Computed values

r²SCAN gives Co₃Pt₂Si₅ (P4/mmm) a volume of 11.9 Å³ per atom.

MS2 gives Ti₂MnIn (P4/mmm) (P = 2 GPa) an average DOS within approximately ±0.2 eV of the Fermi level of 0.370 states/eV per atom and a ⟨v_F⟩ of 2.641 10⁵ m/s.

GGA-PBEsol gives InMnOSe (P4/nmm) a magnetic moment per atom of 0.88 μ_B/atom.

vdW-DF-cx predicts that Ba₄SbTe₂Cl (I4/mmm) has a B_0 of 32 GPa.

rev-vdW-DF2 gives magnesium selenide (MgSe) (P6₃/mmc) a density ρ of 3.469 g cm⁻³, an average distance from each atom to its closest neighbor of 2.602 Å, a lattice constant a of 4.507 Å, a lattice constant c of 5.619 Å and a ⟨d_NN⟩ (Mg site, 4-fold coordination) of 2.654 Å. When MgSe (rock salt, Fm-3m) is measured, the density is 4.21 g/cm³.

r²SCAN gives HgZn₆Te₇ (R3m) a ΔH_f of -0.50 eV per atom.

PBEsol+DMFT predicts that wolframite-type iron(III) vanadate has a maximum long-time d-shell magnetic moment in the paramagnetic phase of 4.595 μB and a largest equal-time local magnetic moment of any d shell of 4.638 μB.

rVV10 gives C₆H₅FN₂O₂ (P2₁/c) (remark: doubtful) an orientationally averaged effective hole mass (harmonic average) of 3.834 m_0.

rev-vdW-DF2 predicts that Hf₂TaS₂Se₄ (Cm) has a volume of 22.8 Å³ per atom.

HSE predicts that Cd₃Mg₂STe₄ (Cm) has a ΔH_f of -0.81 eV per atom.

RPA@r2SCAN predicts that AlB5N4P2 (P-6m2) has a ΔH_f of -0.07 eV per atom.

MACE-MPA-0 (machine-learned potential) gives Ti₃GeN₂ (P6₃/mmc) ((112̄0) plane strained biaxially by -0.75%) a strain energy per atom of 1.770 meV atom⁻¹ and an average in-plane normal stress (+ tensile, − compressive) of -3.237 GPa.

evGW0@PBEsol gives MgCdSeTe (R3m) (+2% (101̄0) biaxial strain, out-of-plane dimension fixed) a calculated energy gap of 1.75 eV.

SG4 predicts that Hg₃Zn₃Se₄Te₂ (Cm) ((100) plane strained biaxially by -1.6%) has a strain energy per atom of 3.093 meV atom⁻¹ and an average in-plane normal stress (+ tensile, − compressive) of -1.091 GPa.

r²SCAN predicts that LaTi₂B₂ (I4/mmm) has an average DOS within approximately ±0.2 eV of the Fermi level of 0.612 states/eV per atom.

r²SCAN predicts that Ni₅Al₆ (Immm) ((001) plane strained biaxially by -1%) has a maximum first-shell Ni–neighbour separation r_max of 2.852 Å and an out-of-plane strain ε_⊥ for the (001) orientation of 0.605 %.